Compound	Space group	Case	Theory	Remark	Result
trigonal Mn$_{3}$Rh$_{2}$Pt	P-3m1, No. 164	(10-10) surface plane, film thickness 3.7 Å	r2SCAN	-	surface energy 2.16 J/m2
triclinic Sn$_{5}$SiGe$_{6}$	P1, No. 1	Pb$_{\mathrm{Sn}}$ (next to 3 Ge and 1 Sn), 1 in every 10 substituted	HSE06	doubtful: it includes the strain energy of another functional's geometry	substitution energy 0.54 eV
tetragonal Ta$_{2}$WC$_{3}$	I4/mmm, No. 139	-	PBEsol	-	lowest optical phonon at the zone centre (negative if imaginary) 112.2 cm⁻¹
cubic PdTl$_{2}$Cl$_{6}$	Fm-3m, No. 225	(111) surface plane, film thickness 11.2 Å	optB88-vdW	-	surface energy 0.22 J/m2
monoclinic In$_{4}$Ga$_{3}$As$_{6}$Sb	Cm, No. 8	-	r2SCAN	-	lattice constant a 7.337 Å; lattice constant b 4.236 Å; lattice constant c 24.40 Å
rhombohedral Ti$_{7}$Ni$_{6}$	R-3m, No. 166	-	SevenNet-l3i5 (machine-learned potential)	without LO-TO splitting	highest zone-center phonon 321 cm-1
monoclinic Pt$_{4}$Ni$_{3}$Ga	C2/m, No. 12	Vac$_{\mathrm{Ga}}$[0], calculated in a cell of 32 atoms	PBEsol	-	density of states within about 0.4 eV of the Fermi level 1.267 states/eV per atom; spin polarisation near the Fermi level -31.27 %; net spin moment of the cell 10.78 μB; largest spin moment on one atom 0.720 μB
monoclinic Zr$_{8}$N$_{2}$O$_{3}$	C2/m, No. 12	(110) surface plane, film thickness 11.0 Å	r2SCAN	-	density of states within about 0.2 eV of the Fermi level 0.632 states/eV per atom